First-principles data

At the PBE level, ordered PtSi₀.₂₅Ge₀.₇₅ in I4mm shows a volume of 16.0 Å³ per atom.
At the GFN1-xTB (tight binding) level, W₂MoS₉ in Cmmm (under 1 GPa) shows a volume of 27.2 Å³ per atom.
According to PBE, Ta₂CO in P6̄m2 (under 15 GPa) has a volume of 10.7 Å³ per atom.
According to rev-vdW-DF2, GaBNSb in Pmm2 has a volume of 17.0 Å³ per atom.